DFT results

Task: estimate the ωB97X-D3(BJ) result for gaseous ScCp2Br⁺ (doublet, cation of: bromobis(cyclopentadienyl)scandium).
Answer: stockholder (Hirshfeld) charge on Sc 0.45 e, least positive Hirshfeld charge on one cyclopentadienyl ligand 0.18 e, most positive Hirshfeld charge on one cyclopentadienyl ligand 0.46 e, stockholder (Hirshfeld) charge on Br -0.10 e, Sc Hirshfeld spin population 0.01 and lowest Hirshfeld spin population on one cyclopentadienyl ligand 0.10

Q: What does ωB97M-V/SMD//B3LYP-D4 give for aqueous H2O2 oxidation of the Ge-Si bond in a Ge(OSiH3)2(SiH3)-SiH3 cluster representing SiGe with a native oxide layer (3 additional explicit water molecules, 1 M etchant, stepwise oxidation) (remark: this method missed its lab check; ωB97M-V's barriers for Ge and SiGe are far above those from measured etch rates)?
A: The Gibbs energy of activation at 25 °C taken as the largest increase from the reactants or any preceding minimum is 84.9 kJ/mol, the log10 of the Eyring rate constant per bond (s⁻¹) at 25 °C and 1 M etchant is -2.1 and the decimal logarithm of the second-order Eyring rate coefficient per bond in dm³ mol⁻¹ s⁻¹ at 25 °C and infinite dilution is -2.1.

Q: What does RPBE//rev-vdW-DF2 give for the dissociation of adsorbed SiI2OH into adsorbed SiI2 and OH on Si-terminated hexagonal MoSi2(10-11)?
A: The forward activation barrier from the adsorbed reactant is 0.11 eV.

Q: What does PBEsol give for migration of the Hf_Sc–V_Sc pair in cubic scandia (path: the lowest for long-range travel, charge -2) (remark: not checked against measurements)?
A: The activation barrier for hopping is 3.02 eV, the ΔVm (> 0 if the migration barrier rises under compression) is -3.9 Å^3, the dE_m/dε for in-plane biaxial strain, (001) plane (ε > 0 in tension, min. over orientations) is -97 meV/%, the rate of change of the diffusion barrier with equibiaxial tensile strain in the (001) plane, highest value over orientations is 170 meV/%, the minimum strain derivative of the migration barrier over orientations, uniaxial stress along [110] (tensile strain positive) is -88 meV/% and the maximum strain derivative of the migration barrier over orientations, uniaxial stress along [110] (tensile strain positive) is 132 meV/%.

Task: estimate the LAK on r²SCAN geometries result for an O atom (bonded to 1 In and 2 Ga; 3.76 Å from the defect) at interstitial H (charge -1; as a hydroxyl; nearest metals Zn at 2.4 Å, In at 2.5 Å, In at 2.5 Å, Ga at 2.7 Å and Ga at 2.7 Å) in In-Ga-Zn oxide (amorphous, 2:3:1 metal atomic ratio) (remark: such values missed their lab check; a learned potential made the glass; metals trap two of the electrons, and in HSE06 such forms are almost never as stable as charge +1).
Answer: ¹⁷O QCC (C_Q) 3.72 MHz

Task: estimate the HSE06 on r²SCAN geometries result for a Zn atom (bonded to 4 O; 2.44 Å from the defect) at interstitial H (charge +1; as a hydroxyl; nearest metals Zn at 2.4 Å, Zn at 2.4 Å, Zn at 2.6 Å, Ga at 2.7 Å and Zn at 2.7 Å) in Ga-Zn-O in the amorphous phase (Ga:Zn at. ratio 1:1) (remark: such values missed their lab check; a learned potential made the glass; includes a lasting rearrangement of the glass).
Answer: ⁶⁷Zn quadrupolar coupling constant C_Q 17.0 MHz

Task: estimate the LAK on r²SCAN geometries result for an O atom (bonded to 1 In and 3 Zn at 1.95 to 2.39 Å) in In-Ga-Zn oxide (amorphous, 2:1:3 metal atomic ratio) (defect-free, melt-quenched sample 3) (remark: such values missed their lab check; a learned potential made the glass).
Answer: ¹⁷O QCC (C_Q) -2.14 MHz

Task: estimate the r²SCAN ΔSCF on r²SCAN+rVV10 geometries result for a Si atom (bonded to N and 3 C) of intact adsorbed trimethyl(pyrrolidino)silane on clean Cu(111) surface (surface concentration Γ = 0.67 nm⁻²) (remark: not checked against measurements).
Answer: core-level Si 2p3/2 binding-energy shift (relative to Si bonded to N and 3 C in gaseous SiMe3(NC4H8), after adding the adsorbate-free surface's work function) -0.05 eV, initial-state part of the Si 2p3/2 shift (relative to Si bonded to N and 3 C in gaseous SiMe3(NC4H8), after adding the adsorbate-free surface's work function) 1.56 eV and final-state (screening) part of the Si 2p3/2 shift (relative to Si bonded to N and 3 C in gaseous SiMe3(NC4H8), after adding the adsorbate-free surface's work function) -1.61 eV

Task: estimate the r²SCAN+rVV10 result for initially bare rutile SnO2(110), after replacing 2.3 O per nm² by 2 F each (1.29 nm² cell) (remark: sensitive to the slab's thickness).
Answer: number of broken back bonds per cell 0

Q: What does r²SCAN+rVV10//rev-vdW-DF2 give for cod adsorbed on Ir(100) (cod: 1,5-cyclooctadiene) (remark: the same calculation in rev-vdW-DF2 missed its lab check on binding energies)?
A: The harmonic ΔG_ads at 200 °C, 10 Pa is -1.89 eV, the harmonic ΔG_ads at 300 °C, 10 Pa is -1.59 eV and the harmonic ΔG_ads at 400 °C, 10 Pa is -1.29 eV.

Q: What does rev-vdW-DF2 give for an ordered monolayer of the alcohol C4H10O (R-OH → RO* + ½ H2, R = butyl) on bare Mo(110) surface (remark: not checked against measurements; a small difference, which magnifies errors)?
A: The ΔE_rxn per additional molecule for a coverage change from 3.58 to 4.09 nm⁻² (exothermic if negative) is -1.5 eV and the ΔE_rxn per additional molecule for a coverage change from 4.09 to 4.77 nm⁻² (exothermic if negative) is -1.4 eV.

Task: estimate the r²SCAN on r²SCAN+rVV10 geometries result for a surface Ti atom (bonded to 5 N, and to I of the adsorbate; level with the adsorbate-free surface's top heavy atom; one of 4 alike) beside intact adsorbed SiI4 on pristine TiN (100) facet (surface concentration Γ = 0.86 nm⁻²) (remark: partly dissociated, with a bond stretched by over 18%; at best metastable, as a reacted form is lower).
Answer: Q_Bader of Ti (ground state) 1.87 e and Bader charge of Ti with the core hole (hole charge included) 1.48 e

Q: What does ωB97M-V//ωB97X-D3(BJ) give for the gas-phase ligand transfer Mo(N(CH3)2)4 + Si2H6 -> MoH(N(CH3)2)3 + CH3N(CH3)SiH2SiH3 (remark: not checked against measurements; the saddle lies below the separated products)?
A: The 298 K activation enthalpy for the singlet channel measured from the separated-reactant asymptote is 15.6 kJ/mol.

Q: What does harmonic transition-state theory on RPBE//rev-vdW-DF2 give for CH3CH(CH2)N(ads) → CH3CH(CH)N(ads) + H(ads) on CoSi2(110) with mixed Co/Si termination?
A: The log10 of the forward rate constant in s⁻¹ at 200 °C is 8.9, the log10 of the forward rate constant in s⁻¹ at 300 °C is 9.7, the log10 of the forward rate constant in s⁻¹ at 400 °C is 10.2 and the log10 of the reverse rate coefficient in s⁻¹ per surface site at 300 °C, for unit coverages of the reacting species is 10.2.

Q: What does HSE06 give for Sn on Hf's site next to Sn on Hf's site in monoclinic HfO2 (P21/c) (charge +1, spin 1/2, about C1 symmetry, nucleus: O with 2 Sn at 2.05 to 2.10 Å and 1 Hf at 2.10 Å, 2.7 Å from the atom with the most spin)?
A: The smallest-magnitude principal value of the ¹⁷O hyperfine tensor is 2.33 MHz, the ¹⁷O HFC principal value Aii (second largest in magnitude) is 2.75 MHz, the ¹⁷O A-tensor eigenvalue of largest magnitude is -20.6 MHz and the core-polarization contribution to the ¹⁷O isotropic hyperfine coupling constant is 6.25 MHz.

Task: estimate the HSE06 result for Be replacing Si adjacent to vanadium replacing Si in 4H-silicon carbide (4H polytype, charge -2, spin 1/2, on the hexagonal site of Si and the quasi-cubic site of Si, about Cs symmetry, nucleus: V with 4 C at 1.85 to 2.09 Å, part of the defect and with the most spin).
Answer: site spin magnetisation (Voronoi-cell integration) 1.049 electrons, s contribution to the site's PAW-sphere spin magnetisation 0.009 electrons, p contribution to the site's PAW-sphere spin magnetisation 0.001 electrons and d contribution to the site's PAW-sphere spin magnetisation 1.015 electrons

Task: estimate the rev-vdW-DF2 result for the band of the symmetric C-H stretch of CH3 bonded to O (one mode per cell) at the reacting site before the step OMe* → H2C=O* + H* (earlier: OMe is adsorbed alone) on clean Ru(0001) surface (cell covering 1.0 square nanometres).
Answer: average bond length for the stretching mode 1.102 Å

Task: estimate the LAK on r²SCAN geometries result for an O atom (bonded to 3 In; 3.15 Å from the defect) at an O vacancy (charge +2; the missing O was bonded to 3 In; nearest metals In at 2.0 Å, In at 2.5 Å, In at 3.4 Å, In at 3.5 Å and In at 3.7 Å) in In-Zn-O in the amorphous phase (In:Zn at. ratio 2:1) (remark: such values missed their lab check; a learned potential made the glass).
Answer: ¹⁷O QCC (C_Q) 4.81 MHz

Q: What does HSE06-D3(BJ)//r²SCAN+rVV10 with a ωB97M-V cluster correction give for the etch step H(g) → H (on the site's neighbour Ge), with the surface's Ge-Ge parted (the first reaction of H• near the Ge-Ge back bond of (*Ge)2GeF2; once the site has reacted with 1 F2) on Ge(111), with one F on each top Ge atom (1.25 nm² cell) (remark: not checked against measurements; an adsorbed atom starts beneath the surface)?
A: The reaction energy from separated reactants to product is -1.17 eV.

Task: estimate the r²SCAN+rVV10 result for Mg_5/β-Mo2N(001) (bare surface) (not reacted with the substrate) (remark: this method missed its lab check; a larger cell may hold a lower, longer shape; the slab's magnetism may be an artefact).
Answer: energy change on going from the flat-lying to the heaped or upright form 1.15 eV

Task: estimate the HSE06 on r²SCAN+rVV10 geometries result for sphalerite-type Al0.75Sc0.25N with Mg and Zr occupying 8.33% and 8.33% of the cation sublattice, respectively (no applied stress, one SQS realization with cell contents Al28Sc12Zr4Mg4N48) (remark: this method missed its lab check).
Answer: computed bandgap energy (counting any defect levels) 3.26 eV

Q: What does r²SCAN+rVV10 give for the band of the rock of CH3 bonded to Si (mixed with the torsion of OH bonded to Si; the 3rd highest in wavenumber of 3 such; 3 modes per cell) at the reacting site after the step O-H* + SiMe3(NMe2) → O-SiMe3* + HNMe2 on (0001) face of beta-Si3N4 carrying 6.0 OH sites and 6.0 NH sites per nm² (cell covering 1.5 square nanometres) (remark: the product may have lower forms; less sure, as it couples to atoms that were held)?
A: The assigned motion's contribution to the vibrational band is 47 %.

Q: What does r²SCAN+rVV10 give for a free-standing (001) slab of polar orthorhombic (Pca21) Hf0.5Zr0.5O2 with 6 cation layers (P along c, Hf/Zr alternating planes, 1×2, +P face capped with 2 OH⁻ and −P face with 2 H⁺, 1×Zn_Hf and 1×V_O per 53 Å² cell, dopants in the topmost cation layer at the OH⁻-capped +P face) (remark: not checked against measurements; the doped film is only metastable; sensitive to the arrangement of H; the k-mesh can miss a band edge)?
A: The ionization potential E_vac − E_VBM at the positively polarized surface is 6.75 eV, the ionisation energy at the polarisation's negative face is 5.74 eV, the depth of the conduction band minimum below the vacuum level of the positive polar face is 2.79 eV, the electron affinity of the negative polar surface is 1.78 eV and the computed bandgap energy (counting any surface states) is 3.96 eV.

Task: estimate the LAK on r²SCAN geometries result for ZnO (P63mc) with As on 6.25% of the Zn sites (2.6×10²¹ cm⁻³) (periodic array of neutral dopants, at the undoped r2SCAN lattice, site symmetry m, no spin-orbit coupling) (remark: not checked against measurements).
Answer: doping-induced shift of the lowest sublevel of the split valence band edge -0.098 eV, spectral weight carried by the lowest component of the split valence band maximum 13 %, dopant-induced energy shift of the second-lowest-lying state split from the valence-band edge 0.000 eV and second-lowest-sublevel spectral weight of the split valence band edge Ev 53 %